Compound, Space group, Method, Calculated band gap [eV]
Li2CuAs, F-43m, B3LYP, 1.8